First-principles data

SnMoO₅ [No. 11] (-0.8% biaxial strain in the (001) plane) was studied in rev-vdW-DF2, where its longest Mo–neighbour distance in the first coordination sphere equals 2.013 Å and its lattice strain Δd/d_0 of the (001) planes equals 0.850 %. Ti₂Nb₃C₂N₃ [No. 160] (at 6 GPa) was studied in DFT (r2SCAN), where its D(E) averaged from about 0.2 eV below to about 0.2 eV above E_F equals 0.361 states/eV per atom. EuPdRuAs2 [P4/nmm] was studied in MACE-MPA-0 (machine-learned potential) (remark: without LO-TO splitting), where its highest Γ-point phonon frequency equals 223 cm-1. Within GW (G0W0 from PBE), ordered Ca₀.₅Sr₀.₅F₂ [No. 166] is found to have a calculated smallest direct gap of 10.45 eV.